{"compound": "W2YSi2C", "space_group": "#123", "method": "r²SCAN", "phonon-limited basal-plane resistivity at 300 K [μΩ-cm]": 41.01, "c-axis resistivity due to electron-phonon scattering at 300 K [μΩ-cm]": 47.63, "e-ph coupling constant": 0.718, "mean free path of electrons at 300 K [nm]": 3.868}
{"compound": "Rh3ScY2", "space_group": "#123", "method": "r²SCAN", "phonon-limited basal-plane resistivity at 300 K [μΩ-cm]": 5.283, "c-axis resistivity due to electron-phonon scattering at 300 K [μΩ-cm]": 4.990, "e-ph coupling constant": 0.108, "mean free path of electrons at 300 K [nm]": 29.34}